Crystal  Symmetry  Functional  Result
Hf2RhZn  P4/mmm, #123  r2SCAN  PDOS(EF) of hafnium 5d orbitals per eV per atom of Hf 0.68; PDOS(EF) of rhodium 4d orbitals per eV per atom of Rh 0.63; PDOS(EF) of zinc 3d orbitals per eV per atom of Zn 0.008
LaCu  Pnma, #62  r2SCAN  PDOS(EF) of lanthanum 5d orbitals per eV per atom of La 0.84; PDOS(EF) of lanthanum 4f orbitals per eV per atom of La 0.076; PDOS(EF) of copper 3d orbitals per eV per atom of Cu 0.061
MgMn6Si6  P6/mmm  r2SCAN  PDOS(EF) of manganese 3d orbitals per eV per atom of Mn 0.69; PDOS(EF) of silicon 3p orbitals per eV per atom of Si 0.17
ordered Zr0.25Ti0.75Zn  P4/mmm, #123  r2SCAN  PDOS(EF) of zirconium 4d orbitals per eV per atom of Zr 0.33; PDOS(EF) of titanium 3d orbitals per eV per atom of Ti 0.38; PDOS(EF) of zinc 3d orbitals per eV per atom of Zn 0.006
FeNi8Pd3  Pm  r2SCAN  PDOS(EF) of iron 3d orbitals per eV per atom of Fe 0.48; PDOS(EF) of nickel 3d orbitals per eV per atom of Ni 0.99; PDOS(EF) of palladium 4d orbitals per eV per atom of Pd 0.46
NbCu2Zn  P4/mmm, #123  r2SCAN  PDOS(EF) of niobium 4d orbitals per eV per atom of Nb 1.25; PDOS(EF) of copper 3d orbitals per eV per atom of Cu 0.16; PDOS(EF) of zinc 3d orbitals per eV per atom of Zn 0.009
Ca6Ag5Zn  Cmmm, #65  r2SCAN  PDOS(EF) of calcium 3d orbitals per eV per atom of Ca 0.82; PDOS(EF) of silver 4d orbitals per eV per atom of Ag 0.034; PDOS(EF) of zinc 3d orbitals per eV per atom of Zn 0.006
PuWB4  Pbam, #55  r2SCAN  PDOS(EF) of plutonium 6d orbitals per eV per atom of Pu 0.098; PDOS(EF) of plutonium 5f orbitals per eV per atom of Pu 1.82; PDOS(EF) of tungsten 5d orbitals per eV per atom of W 0.21; PDOS(EF) of boron 2p orbitals per eV per atom of B 0.046
CaScAu4Ga2  R-3m  r2SCAN  PDOS(EF) of calcium 3d orbitals per eV per atom of Ca 0.30; PDOS(EF) of scandium 3d orbitals per eV per atom of Sc 0.78; PDOS(EF) of gold 5d orbitals per eV per atom of Au 0.081; PDOS(EF) of gallium 4s orbitals per eV per atom of Ga 0.073; PDOS(EF) of gallium 4p orbitals per eV per atom of Ga 0.45
YbRhIn5  P4/mmm, #123  r2SCAN  PDOS(EF) of ytterbium 5d orbitals per eV per atom of Yb 0.36; PDOS(EF) of ytterbium 4f orbitals per eV per atom of Yb 0.57; PDOS(EF) of rhodium 4d orbitals per eV per atom of Rh 0.35; PDOS(EF) of indium 5s orbitals per eV per atom of In 0.041; PDOS(EF) of indium 5p orbitals per eV per atom of In 0.22
ZrVAs  I4/mmm, #139  r2SCAN  PDOS(EF) of zirconium 4d orbitals per eV per atom of Zr 0.68; PDOS(EF) of vanadium 3d orbitals per eV per atom of V 0.68; PDOS(EF) of arsenic 4s orbitals per eV per atom of As 0.008; PDOS(EF) of arsenic 4p orbitals per eV per atom of As 0.091
Ba8Pd2In3  C2/m, #12  r2SCAN  PDOS(EF) of barium 5d orbitals per eV per atom of Ba 0.71; PDOS(EF) of palladium 4d orbitals per eV per atom of Pd 0.074; PDOS(EF) of indium 5s orbitals per eV per atom of In 0.032; PDOS(EF) of indium 5p orbitals per eV per atom of In 0.83
BaPd2GaAl2  Cmcm  r2SCAN  PDOS(EF) of barium 5d orbitals per eV per atom of Ba 0.55; PDOS(EF) of palladium 4d orbitals per eV per atom of Pd 0.23; PDOS(EF) of gallium 4s orbitals per eV per atom of Ga 0.033; PDOS(EF) of gallium 4p orbitals per eV per atom of Ga 0.33; PDOS(EF) of aluminum 3p orbitals per eV per atom of Al 0.48
Ag6TeS2  C2/m, #12  r²SCAN+rVV10  PDOS(EF) of silver 4d orbitals per eV per atom of Ag 0.004; PDOS(EF) of tellurium 5s orbitals per eV per atom of Te 0.003; PDOS(EF) of tellurium 5p orbitals per eV per atom of Te 0.050; PDOS(EF) of sulfur 3p orbitals per eV per atom of S 0.013
CaIr2Ge2  P4/nmm, #129  r2SCAN  PDOS(EF) of calcium 3d orbitals per eV per atom of Ca 0.29; PDOS(EF) of iridium 5d orbitals per eV per atom of Ir 0.39; PDOS(EF) of germanium 4s orbitals per eV per atom of Ge 0.048; PDOS(EF) of germanium 4p orbitals per eV per atom of Ge 0.32
YMnAu4  P4/mmm, #123  r2SCAN  PDOS(EF) of yttrium 4d orbitals per eV per atom of Y 0.46; PDOS(EF) of manganese 3d orbitals per eV per atom of Mn 0.23; PDOS(EF) of gold 5d orbitals per eV per atom of Au 0.037
Ca5In2  Ibam, #72  r2SCAN  PDOS(EF) of calcium 3d orbitals per eV per atom of Ca 0.16; PDOS(EF) of indium 5s orbitals per eV per atom of In 0.002; PDOS(EF) of indium 5p orbitals per eV per atom of In 0.47
Ta5W4Ru  P4/mmm  r2SCAN  PDOS(EF) of tantalum 5d orbitals per eV per atom of Ta 0.30; PDOS(EF) of tungsten 5d orbitals per eV per atom of W 0.50; PDOS(EF) of ruthenium 4d orbitals per eV per atom of Ru 0.33
MgAg6Zn12  R-3m, #166  r2SCAN  PDOS(EF) of silver 4d orbitals per eV per atom of Ag 0.030; PDOS(EF) of zinc 3d orbitals per eV per atom of Zn 0.004
Ca2Ni4RhGe3  P-4m2, #115  r2SCAN  PDOS(EF) of calcium 3d orbitals per eV per atom of Ca 0.36; PDOS(EF) of nickel 3d orbitals per eV per atom of Ni 0.90; PDOS(EF) of rhodium 4d orbitals per eV per atom of Rh 1.46; PDOS(EF) of germanium 4s orbitals per eV per atom of Ge 0.063; PDOS(EF) of germanium 4p orbitals per eV per atom of Ge 0.51
BaCa2Ag6  P6/mmm, #191  r2SCAN  PDOS(EF) of barium 5d orbitals per eV per atom of Ba 0.61; PDOS(EF) of calcium 3d orbitals per eV per atom of Ca 0.39; PDOS(EF) of silver 4d orbitals per eV per atom of Ag 0.027
Zr4CoPdAs2  Pm, #6  r2SCAN  PDOS(EF) of zirconium 4d orbitals per eV per atom of Zr 0.74; PDOS(EF) of cobalt 3d orbitals per eV per atom of Co 0.55; PDOS(EF) of palladium 4d orbitals per eV per atom of Pd 0.18; PDOS(EF) of arsenic 4s orbitals per eV per atom of As 0.011; PDOS(EF) of arsenic 4p orbitals per eV per atom of As 0.093
VCo2Cu  Fm-3m, #225  r2SCAN  PDOS(EF) of vanadium 3d orbitals per eV per atom of V 0.56; PDOS(EF) of cobalt 3d orbitals per eV per atom of Co 0.57; PDOS(EF) of copper 3d orbitals per eV per atom of Cu 0.23
La3Mg2Ni4  C2/m, #12  r2SCAN  PDOS(EF) of lanthanum 5d orbitals per eV per atom of La 0.70; PDOS(EF) of lanthanum 4f orbitals per eV per atom of La 0.053; PDOS(EF) of nickel 3d orbitals per eV per atom of Ni 0.35
Mg3RhZn  Pmmn, #59  r2SCAN  PDOS(EF) of rhodium 4d orbitals per eV per atom of Rh 0.38; PDOS(EF) of zinc 3d orbitals per eV per atom of Zn 0.008
NiAuSb2  P-3m1, #164  r2SCAN  PDOS(EF) of nickel 3d orbitals per eV per atom of Ni 0.42; PDOS(EF) of gold 5d orbitals per eV per atom of Au 0.12; PDOS(EF) of antimony 5s orbitals per eV per atom of Sb 0.071; PDOS(EF) of antimony 5p orbitals per eV per atom of Sb 0.38
Mg14NbGa  Amm2  r2SCAN  PDOS(EF) of niobium 4d orbitals per eV per atom of Nb 1.09; PDOS(EF) of gallium 4s orbitals per eV per atom of Ga 0.059; PDOS(EF) of gallium 4p orbitals per eV per atom of Ga 0.32
La4BiSbTe2  P2/m  r²SCAN+rVV10  PDOS(EF) of tellurium 5s orbitals per eV per atom of Te 0.004; PDOS(EF) of tellurium 5p orbitals per eV per atom of Te 0.062
CaAgTl  P-6m2, #187  r2SCAN  PDOS(EF) of calcium 3d orbitals per eV per atom of Ca 0.40; PDOS(EF) of silver 4d orbitals per eV per atom of Ag 0.047; PDOS(EF) of thallium 6s orbitals per eV per atom of Tl 0.032; PDOS(EF) of thallium 6p orbitals per eV per atom of Tl 0.77
LaRhPdSbAs  P4/nmm, #129  r2SCAN  PDOS(EF) of lanthanum 5d orbitals per eV per atom of La 0.31; PDOS(EF) of lanthanum 4f orbitals per eV per atom of La 0.10; PDOS(EF) of rhodium 4d orbitals per eV per atom of Rh 0.40; PDOS(EF) of palladium 4d orbitals per eV per atom of Pd 0.27; PDOS(EF) of antimony 5s orbitals per eV per atom of Sb 0.066; PDOS(EF) of antimony 5p orbitals per eV per atom of Sb 0.23
Pt2CuZn5  I4/mmm, #139  r2SCAN  PDOS(EF) of platinum 5d orbitals per eV per atom of Pt 0.29; PDOS(EF) of copper 3d orbitals per eV per atom of Cu 0.090; PDOS(EF) of zinc 3d orbitals per eV per atom of Zn 0.008
Ba3Rh4In4  I-43m, #217  r2SCAN  PDOS(EF) of barium 5d orbitals per eV per atom of Ba 0.54; PDOS(EF) of rhodium 4d orbitals per eV per atom of Rh 0.89; PDOS(EF) of indium 5s orbitals per eV per atom of In 0.099; PDOS(EF) of indium 5p orbitals per eV per atom of In 0.64